Simulation summary

Calculations on an In atom (bonded to 6 O at 2.10 to 2.24 Å) in amorphous InGaZnO_x (In/Ga/Zn molar ratio 3/2/1) (pristine, quenched model 4) with DFT-r2SCAN (remark: such values missed their lab check, which had only other elements; a learned potential made the glass) yield a quadrupole coupling C_Q of ¹¹⁵In of 170 MHz and a field-gradient asymmetry η of 0.69.
Calculations on an O atom (neighbours In at 2.08 Å (which has 5 O), In at 2.12 Å (5 O), In at 2.12 Å (5 O); 2.68 Å from the defect) at an O vacancy (charge +2; the missing O was bonded to 3 In; nearest metals In at 2.4 Å, In at 2.6 Å, In at 2.8 Å, In at 2.8 Å and Ga at 2.9 Å) in amorphous In-Ga oxide (In:Ga = 3:1) (1 eV broadening, energy scale calibrated to ZnO's measured peak) with r2SCAN with half a core hole (remark: not checked against measurements; a learned potential made the glass) yield a peak cross-section of the O K-edge absorption (1st of 3 peaks) of 1.10 Mb, a peak cross-section of the O K-edge absorption (2nd of 3 peaks) of 0.81 Mb and a peak cross-section of the O K-edge absorption (3rd of 3 peaks) of 0.74 Mb.
With DFT-r2SCAN, we obtain for a Ga atom (bonded to 4 O; 2.93 Å from the defect) at interstitial H (charge -1; as H on metal; nearest metals Ga at 1.6 Å, Ga at 2.0 Å, Ga at 2.9 Å, In at 3.0 Å and Zn at 3.3 Å) in amorphous InGaZnO_x (In/Ga/Zn molar ratio 1/3/6) (remark: such values missed their lab check; a learned potential made the glass; usually not the lowest form at this charge) a quadrupole coupling C_Q of ⁷¹Ga of -6.7 MHz and a field-gradient asymmetry η of 0.79.
With DD-PBE0 on HSE06 geometries, we obtain for the (O_i + Zr_Si) complex in low quartz (SiO2) (q = +1, S = 1/2, approximately C1 symmetry) a net spin on all the O atoms of 1.00 electrons, a net spin on all the Si atoms of 0.00 electrons and a net spin on all the Zr atoms of -0.01 electrons.
With transition-state theory on r2SCAN+rVV10, we obtain for the reaction Zr-O + H2 → Zr-H + H-O of one molecule with one Zr-O bond in vitreous Zr2Al2O7 (one typical site: 2.16 Å bond, attacked Zr with 6 O neighbors, leaving O with 1 Al and 2 Zr neighbors, angles to the bond 117° and 125°) (remark: not checked against measurements; a learned potential made the glass; other bonds change too; the search is unsure in glasses with a metal; the attacked bond doesn't fully break; no tunnelling or back reaction) a log10 of the rate constant in s⁻¹ (once the molecule is beside the bond, 400 °C) of 0.7, a log10 of the rate per bond in s⁻¹ (in equilibrium with the gas at 1 bar, 400 °C) of -12.8, a log10 of the rate constant in s⁻¹ (once the molecule is beside the bond, 900 °C) of 5.6 and a log10 of the rate per bond in s⁻¹ (in equilibrium with the gas at 1 bar, 900 °C) of -4.7.
Calculations on the F_i defect in corundum (Al2O3) (net charge +1 e) with DFT-PBEsol yield a distance from F to Al (the nearest Al) of 1.82 Å, a stretching force constant between F and Al (the nearest Al) of 6.7 eV/Å², a distance from F to Al (the 2nd nearest Al) of 1.91 Å, a stretching force constant between F and Al (the 2nd nearest Al) of 2.6 eV/Å², a distance from F to O (the nearest O) of 2.09 Å and a stretching force constant between F and O (the nearest O) of 6.5 eV/Å².
Calculations on a Ga atom (bonded to 6 O at 1.91 to 2.20 Å) in amorphous Ga2O3 (defect-free, quenched sample 5) with DFT-r2SCAN (remark: such values missed their lab check; a learned potential made the glass) yield a quadrupole coupling C_Q of ⁷¹Ga of -16.8 MHz and a field-gradient asymmetry η of 0.76.
With HSE06 on r2SCAN geometries, we obtain for a 3C-SiC crystal (F-43m) with 1.5×10²¹ manganese atoms per cubic centimeter incorporated on 3.12% of its silicon sites (neutral dopants in a periodic supercell, undoped r2SCAN lattice parameters, without SOC) (remark: not checked against measurements) a band velocity relative to the undoped band's (corrected for the array's band folding, conduction band, at the level that one electron per dopant would reach) of 0.93, a spectral weight kept by the unfolded band (conduction band, at the level that one electron per dopant would reach) of 86 %, a share of the band on Mn (conduction band, at the level that one electron per dopant would reach) of 12 % and a share of the band on the replaced atom before doping (conduction band, at the level that one electron per dopant would reach) of 2.2 %.
With RPBE, we obtain for an O vacancy in the near-interface region of SiO2 on polar-face 4H-SiC (5.2 Å into the amorphous SiO2 from interface 1, the Si face, (0001), of 4H-SiC against SiO2, total charge 0, reaction: Si-Si + NH3 → Si-NH2 + H-Si) (remark: one path at one site in one model; an end point may not be fully relaxed; the path dips below its start; the reactants have a lower arrangement; not checked against measurements) a reaction energy (final less initial state) of -0.93 eV.
Calculations on Sn on Ga's site next to a vacancy of Ga in zinc-blende GaAs (F-43m) (in its lowest form at each charge) with DFT-r2SCAN yield a lowest principal value of the elastic dipole (positive if it expands the crystal) (charge -2, Fermi level at the valence band top) of -2.8 eV, a middle principal value of the elastic dipole (positive if it expands the crystal) (charge -2, Fermi level at the valence band top) of -2.1 eV and a highest principal value of the elastic dipole (positive if it expands the crystal) (charge -2, Fermi level at the valence band top) of -1.6 eV.
With HSE06//r2SCAN+rVV10, we obtain for the removal of one surface atom as HfCl4(g) on initially bare amorphous HfO2, after adsorbing 10.0 HCl per nm² (1.20 nm² cell) (remark: not checked against measurements; a rebuilt layer, which a real surface needn't reach; an upper bound; one patch of a glass that a learned potential made) a removal energy (at the easiest site found, with any ligands taken from the surface) of 1.30 eV.
Calculations on a Ge dangling bond (backed by three O) near the interface of GeO2 on Ge(001) (3.7 Å into the amorphous GeO2 from interface 2, total charge 0, reaction: Ge-Cl + H2O → Ge-OH + HCl) with HISS (remark: one path at one site in one model; not checked against measurements) yield a forward barrier of 0.72 eV, a reverse barrier of 1.15 eV and a reaction energy (final less initial state) of -0.43 eV.
With DFT-HSE06, we obtain for an N dangling bond (backed by three Ga) with S in place of the N near the interface of Si3N4 on the polar faces of GaN (1.0 Å into the GaN from interface 2, the N face, (000-1), of GaN against Si3N4) (remark: one site in one model) a net spin moment (charge state +2) of 0.00 μB, a length of the S atom's shortest bond, to N (charge state +2) of 1.746 Å and an intrinsic atomic orbital (IAO) charge of the S atom (charge state +2) of 0.27 e.
With DFT-r2SCAN, we obtain for bulk diffusion of Y in fcc Ir (remark: this method missed its lab check) an energy of the substitutional Y above the most stable state of Y there of 0.00 eV and an energy of the pair of substitutional Y and a vacancy on Ir sites above the most stable state of Y there of 1.20 eV.
With HISS, we obtain for the (V_N + As_N) complex in hexagonal GaN (spin-polarized, total moment 1 μB at charge state 0 and 0 μB at charge state -1) a mass-weighted displacement ΔQ between the charge states (0/-1) of 2.76 amu^½ Å and a largest displacement of an atom between the charge states (0/-1) of 0.18 Å.
Calculations on an ordered monolayer of the carboxylic acid C8H8O2 (R-COOH → RCOO* + ½ H2, R = benzyl) on pristine (110) face of NiAl (2-molecule cell, 4.33 molecules/nm²) with r2SCAN+rVV10 on rev-vdW-DF2 geometries (remark: not checked against measurements) yield a reaction energy per molecule (from the uncoated surface and the gas, negative if favourable) of -1.92 eV and a work function of the uncoated surface of 4.86 eV.